Calculated properties

Q: What does AM05 give for ZrNb3C4 [No. 166]?
A: The density of states within about 0.4 eV of the Fermi level is 0.340 states/eV per atom.

Q: What does HISS give for Ta17CuN18 [No. 160]?
A: The density of states within about 0.4 eV of the Fermi level is 0.142 states/eV per atom.

Q: What does r2SCAN+D3(BJ) give for a neutral Ba monovacancy in BaY3Ru [No. 194] (30 atoms per supercell)?
A: The density of states within about 0.4 eV of the Fermi level is 0.957 states/eV per atom.

Q: What does DFT-r2SCAN give for NbCoSi [No. 129]?
A: The density of states within about 0.4 eV of the Fermi level is 0.474 states/eV per atom.

Q: What does DFT-r2SCAN give for a neutral Co monovacancy in ScHfCo4 [No. 216] (24 atoms per supercell)?
A: The density of states within about 0.4 eV of the Fermi level is 0.825 states/eV per atom, the spin polarisation near the Fermi level is -35.22 %, the net spin moment of the cell is 15.04 μB and the largest spin moment on one atom is 1.393 μB.

Task: estimate the DFT-r2SCAN result for La4Zr3TiSi4 [I-42m].
Answer: density of states within about 0.4 eV of the Fermi level 1.102 states/eV per atom and energy of mixing from LaZrSi and LaTiSi in the P4/nmm structure 7.566 meV/atom

Q: What does HSE03 give for Ge3Te4 [No. 12]?
A: The density of states within about 0.4 eV of the Fermi level is 0.372 states/eV per atom.

Task: estimate the DFT-r2SCAN result for BaPtGe3 [No. 42].
Answer: density of states within about 0.4 eV of the Fermi level 0.322 states/eV per atom

Task: estimate the DFT-HSE06 result for a neutral Cu vacancy in Ni2CuAl3 [P21/m] (24-atom cell).
Answer: density of states within about 0.4 eV of the Fermi level 0.230 states/eV per atom

Q: What does rVV10 give for a neutral Pt vacancy (site 1 of 3) in Sn2Pt3S3Se7 [P3m1] (45-atom cell)?
A: The density of states within about 0.4 eV of the Fermi level is 0.322 states/eV per atom.

Task: estimate the DFT-HSE06 result for MnFe6Pt2Ni [No. 99].
Answer: density of states within about 0.4 eV of the Fermi level 0.424 states/eV per atom, spin polarisation near the Fermi level -46.71 % and largest spin moment on one atom 3.968 μB

Task: estimate the DFT-r2SCAN result for Ag on the Cu site in Cu2NiAsS4 [No. 121] (1 out of 8).
Answer: density of states within about 0.4 eV of the Fermi level 0.548 states/eV per atom

Q: What does DFT-HSE06 give for N on the C site (next to 6 Nb) in TiNbCAs [No. 164] (1 out of 8)?
A: The density of states within about 0.4 eV of the Fermi level is 0.229 states/eV per atom.

Task: estimate the r2SCAN+rVV10 result for Ta5W3 [P4/mmm].
Answer: density of states within about 0.4 eV of the Fermi level 0.867 states/eV per atom

Q: What does BLYP give for δ′-niobium mononitride [No. 194]?
A: The density of states within about 0.4 eV of the Fermi level is 0.222 states/eV per atom.

Q: What does optB88-vdW give for Hg on the Zn site in Ba2ZnAl2 [No. 12] (1 out of 7)?
A: The density of states within about 0.4 eV of the Fermi level is 0.731 states/eV per atom.